Simulation summary

| Compound | Symmetry | Case | Method | Remark | Result | measured |
|---|---|---|---|---|---|---|
| Zr2SeTe3 | P3m1 | +1% equibiaxial strain in (0001) | rev-vdW-DF2 | doubtful | c 13.50 Å; out-of-plane strain ε⊥ for the (0001) orientation -0.550 % | - |
| Zr5Al2C3 | R-3m | +1.5% strain applied along the [11-20] axis | r2SCAN | - | c 51.61 Å; ρ_calc 5.425 g cm⁻³; ⟨dNN⟩ 2.438 Å; shortest bond length from Zr to its first coordination sphere 2.252 Å; maximum distance from Zr to its first-shell neighbors 2.402 Å; mean transverse strain ε_trans -0.297 % | - |
| BiRuO3 | R3c | +2% biaxial strain in the (11-20) plane | PBEsol | - | c 12.66 Å; ρ_calc 9.924 g cm⁻³; ⟨dNN⟩ 2.096 Å; shortest bond length from Bi to its first coordination sphere 2.335 Å; maximum distance from Bi to its first-shell neighbors 2.462 Å; out-of-plane strain ε⊥ for the (11-20) orientation -2.228 % | - |
| Mg2InAl3O8 | R-3m | -4.5% biaxial strain in the (10-10) plane | PBEsol | - | c 14.17 Å; ρ_calc 4.511 g cm⁻³; ⟨dNN⟩ 1.906 Å; shortest bond length from O to its first coordination sphere 1.867 Å; maximum distance from O to its first-shell neighbors 2.103 Å; out-of-plane strain ε⊥ for the (10-10) orientation 3.865 % | - |
| V10Sn3Si3 | P-62m | -1.2% equibiaxial strain in (10-10) | r2SCAN | - | c 4.966 Å; ρ_calc 6.687 g cm⁻³; ⟨dNN⟩ 2.457 Å; shortest bond length from Sn to its first coordination sphere 2.609 Å; maximum distance from Sn to its first-shell neighbors 2.925 Å; out-of-plane strain ε⊥ for the (10-10) orientation 0.986 % | - |
| rhombohedral graphite (C) | R-3m | starting from the C2/m structure | rVV10 | doubtful | c 10.12 Å | a = 2.46, c = 10.03 Å (graphite 3R) |
| TlGaSSe | R3m | - | PBE+D3(BJ) | doubtful | c 23.88 Å | - |
| RbWP2F | P4/mmm | - | r2SCAN | doubtful | c 4.562 Å | - |
| RbAsF6 | R-3 | at 6 GPa | PBE | doubtful | c 14.20 Å | - |
| Ge6O | P-31m | at 5 GPa | PBEsol | doubtful | c 4.682 Å | - |
| Ga2PAs | P3m1 | -2% equibiaxial strain in (10-10) | PBEsol | - | c 6.317 Å; ρ_calc 4.915 g cm⁻³; ⟨dNN⟩ 2.354 Å; shortest bond length from Ga to its first coordination sphere 2.332 Å; maximum distance from Ga to its first-shell neighbors 2.419 Å; out-of-plane strain ε⊥ for the (10-10) orientation 1.185 % | - |
| Pb3ZrTi2O9 | Pmm2 | +2% equibiaxial strain in (100) | r2SCAN | doubtful | c 4.408 Å | - |